When a zirconium dopant on a tantalum site in TaW6Mo (P4/mmm, tetragonal) (1-in-4 replacement) is calculated with HISS, the density of states within about 0.4 eV of the Fermi level is 0.273 states/eV per atom.
We ran DFT (PBEsol) on a gallium dopant on a gold site in Au2In3Sb (P-4m2, tetragonal) (1-in-8 replacement) and found that its density of states within about 0.4 eV of the Fermi level is 0.377 states/eV per atom.
We ran HSE06 hybrid DFT on a neutral platinum-site vacancy in Co2PtTe4 (Fd-3m, cubic) (28 atoms per supercell) and found that its density of states within about 0.4 eV of the Fermi level is 0.309 states/eV per atom.
We ran r2SCAN meta-GGA on a neutral Al vacancy (site 2 of 2) in WRu4Al3 (I4/mmm) (32-atom cell) and found that its density of states within about 0.4 eV of the Fermi level is 0.522 states/eV per atom.
We ran HSE06 hybrid DFT on Mg3Rh2NiIn3 (P-62m, hexagonal) and found that its density of states within about 0.4 eV of the Fermi level is 0.343 states/eV per atom.
We ran r2SCAN+SOC on a neutral arsenic-site vacancy (5-fold site) in La2Ir4GaAs3 (P-4m2, tetragonal) (30 atoms per supercell) and found that its density of states within about 0.4 eV of the Fermi level is 0.473 states/eV per atom.
We ran rVV10 on Hf2Ta2SSe7 (P3m1) and found that its density of states within about 0.4 eV of the Fermi level is 0.384 states/eV per atom.
We ran r2SCAN+rVV10 on a titanium dopant on a manganese site in WMn2 (Fd-3m, cubic) (1-in-16 replacement) and found that its density of states within about 0.4 eV of the Fermi level is 1.239 states/eV per atom.
When MnFe4Co2 (Fmm2, orthorhombic) is calculated with DFT (PBEsol), the density of states within about 0.4 eV of the Fermi level is 1.114 states/eV per atom, the spin polarisation near the Fermi level is -8.44 % and the largest spin moment on one atom is 2.580 μB.
We ran EV93 on MoRu3Ge4 (R3, rhombohedral) and found that its density of states within about 0.4 eV of the Fermi level is 0.637 states/eV per atom.
When a titanium dopant on a tin site in A15 niobium-tin (1-in-8 replacement) is calculated with DFT (PBEsol), the density of states within about 0.4 eV of the Fermi level is 1.086 states/eV per atom.
We ran PBEsol+U on Er substituting for Cd in CdSe (Fm-3m) (1 in 16) (remark: doubtful) and found that its density of states within about 0.4 eV of the Fermi level is 0.230 states/eV per atom and its spin polarisation near the Fermi level is -55.97 %.